[DFT (r2SCAN)] non-crystalline Ga2O3, O atom (bonded to 3 Ga; 3.19 Å from the defect) at an O vacancy with one H 2.3 Å away (charge -1; as H on metal; the missing O was bonded to 3 Ga; the metals nearest to the vacant site are Ga at 1.0 Å, Ga at 1.7 Å, Ga at 3.0 Å, Ga at 3.5 Å and Ga at 3.6 Å) (remark: such values missed their lab check; a learned potential made the glass; metals trap two of the electrons; includes a lasting rearrangement of the glass): quadrupole coupling C_Q of ¹⁷O = 6.00 MHz, field-gradient asymmetry η = 0.17